First-principles data

We ran r2SCAN+rVV10 on a free-standing (010) film of 3 cation layers cut from polar orthorhombic (Pca21) Hf0.5Zr0.5O2 (polar axis c, Hf and Zr in alternate planes, bare) (remark: not checked against measurements; it may have no barrier to the lower form; only metastable) and found that its mean bond length of O bound to 2 cations (at the face with the lower vacuum level) is 1.98 Å, its mean Bader charge of O bound to 2 cations (at the face with the lower vacuum level) is -1.22 e, its mean bond length of O bound to 4 cations (at the face with the lower vacuum level) is 2.22 Å and its mean Bader charge of O bound to 4 cations (at the face with the lower vacuum level) is -1.37 e.
We ran r2SCAN+rVV10 on Pmn21-HfO2 (polar orthorhombic) as a freestanding (110) slab 8 cation layers thick (indices based on a 3.4 × 5.1 × 3.8 Å unit cell, bare surfaces) (remark: not checked against measurements) and found that its mean bond length of O bound to 2 cations (at the surface) is 2.03 Å, its mean Bader charge of O bound to 2 cations (at the surface) is -1.29 e, its mean bond length of O bound to 3 cations (at the surface) is 2.14 Å, its mean Bader charge of O bound to 3 cations (at the surface) is -1.33 e, its mean bond length of O bound to 4 cations (at the surface) is 2.19 Å and its mean Bader charge of O bound to 4 cations (at the surface) is -1.34 e.
When a freestanding (100)-oriented nonpolar Pbcn ZrO2 thin film with a thickness of 6 cation layers (H2O adsorbed on both surfaces at 1 per 29 Å² each, indexed to lattice parameters 5.0, 5.6 and 5.2 Å) is calculated with r2SCAN+rVV10 (remark: not checked against measurements; the Pbcn crystal isn't quite a minimum), the mean bond length of O bound to 2 cations (at the surface) is 1.97 Å, the mean Bader charge of O bound to 2 cations (at the surface) is -1.21 e, the mean bond length of O bound to 3 cations (at the surface) is 2.12 Å, the mean Bader charge of O bound to 3 cations (at the surface) is -1.33 e, the mean bond length of O bound to 4 cations (at the surface) is 2.29 Å and the mean Bader charge of O bound to 4 cations (at the surface) is -1.39 e.
When a freestanding anatase (I41/amd) TiO2 (100) slab with 3 cation layers (zero adsorbate coverage) is calculated with r2SCAN+rVV10 (remark: not checked against measurements; it may have no barrier to the lower form; only metastable), the mean bond length of O bound to 2 cations (at the surface) is 1.83 Å, the mean Bader charge of O bound to 2 cations (at the surface) is -1.04 e, the mean bond length of O bound to 3 cations (at the surface) is 2.01 Å and the mean Bader charge of O bound to 3 cations (at the surface) is -1.25 e.